Computed values

NiMnSbO6 [No. 12] | r2SCAN meta-GGA | theoretical density: 6.07 g cm⁻³ | decomposition energy (negative if stable): 55 meV atom⁻¹ | E_coh: 4.58 eV/atom | DOS at the Fermi level: 0.14 per eV per atom
K2AgAsBr6 [Fm-3m] | r2SCAN+rVV10 | total magnetic moment per atom: 0.00 μB per atom